Computed values

ZrGeHf4O12 (I222, no. 23); optB88-vdW (remark: doubtful: it includes the strain energy of another functional's geometry); E_f: -3.15 eV per atom
CdI2-type NiTe2, neutral nickel vacancy defect (Vac_Ni), nickel-rich, 27 atoms/cell; PW91 (remark: doubtful: it includes the strain energy of another functional's geometry); formation energy: 0.83 eV
Co2Br5Cl (Amm2, no. 38); rev-vdW-DF2; conduction-band effective mass: 1.18 m_e
TaMoS2Te2 (P3m1, no. 156), arsenic incorporated on the sulfur sublattice (As_S) (next to 3 Mo), 1/8 substitution; MACE-MPA-0 (machine-learned potential) (remark: doubtful: it includes the strain energy of another functional's geometry); substitution energy: 1.30 eV
CuPt-ordered InGaSb2 (R3m); PBE (remark: doubtful); Hill shear modulus: 17.74 GPa; Young's modulus (Voigt–Reuss–Hill average): 46.29 GPa; C11: 63.33 GPa; C12: 32.96 GPa; C13: 21.05 GPa; C33: 78.20 GPa
Ba2SrZrSn2O9 (P3m1, no. 156); PBE; enthalpy of mixing ΔH_mix from the P-3m1 end members Ba2SrZr3O9 and Ba2SrSn3O9: -20.79 meV atom⁻¹
hcp Li; PBE; ρλ product along [001]: 9.559 10⁻¹⁶ Ω m²
GeSb2Se4 (R3m, no. 160); r2SCAN+rVV10 (remark: doubtful); conduction-band effective mass: 0.18 m_e